Calculated properties

When a surface Ru atom (bonded to O and 9 Ru, and to O of the adsorbate; 1.1 Å below the adsorbate-free surface's top heavy atom; one of 2 alike) beside intact adsorbed O3 on Ru(0001), with a quarter layer of O in hcp hollows (2×2) (coverage 0.99 per nm²) is calculated with RPBE ΔSCF on r²SCAN+rVV10 geometries (remark: at best metastable, as a reacted form is lower), the core-level Ru 3d5/2 binding energy (from the Fermi level, calibrated to one measured line) is 280.26 eV and the core-level Ru 3d5/2 binding-energy shift (relative to the substrate's own line) is 0.27 eV.